{"formula": "ZnHg₂SeTe₂", "sg": "#119", "xc": "PET-MAD-S 1.6 (machine-learned potential)", "E_form [eV per atom]": -0.3}
{"formula": "ZrTiO₄ (zirconium titanate)", "sg": "#13", "case": "point defect Hf_Zr, 1 out of 6", "xc": "GGA-PBEsol", "a [Å]": 5.471, "length of lattice vector b [Å]": 5.487, "lattice parameter c [Å]": 5.753, "mean dopant-site bond length (CN = 6) [Å]": 2.065, "relative change in mean atomic volume [%]": -0.163}